Formula & Space group & Theory & Result \\
\hline
C₄H₁₆Ga₂MnN₄S₄ & No. 15 & r²SCAN+rVV10 & me* at 3° from c 6.5 m_0; electron mass parallel to the b-axis 7.5 m_0; electron effective mass m* along a direction tilted 3° from the reciprocal axis a* 8.9 m_0 \\
BaPt₂P₂ & No. 139 & r2SCAN meta-GGA & ωp 4.86 eV; root-mean-square Fermi velocity 6.22 ×10⁵ m/s; figure of merit ρ0λ 15.0 ×10⁻¹⁶ Ω m²; lowest plasma frequency ωp 3.87 eV; largest intraband plasma frequency 5.29 eV; electrical resistivity times electron mean free path (ρ·λ) for transport along the best axis 13.7 ×10⁻¹⁶ Ω m² \\
Sr₂CoRhO₅ & No. 36 & r²SCAN+U & mean atoms-in-molecules (AIM) charge on Sr 1.59 e; mean atoms-in-molecules (AIM) charge on Co 1.55 e; mean atoms-in-molecules (AIM) charge on Rh 1.26 e; mean atoms-in-molecules (AIM) charge on O -1.20 e \\
LaPdCuSi₂ & No. 119 & r2SCAN meta-GGA & bulk modulus 121 GPa \\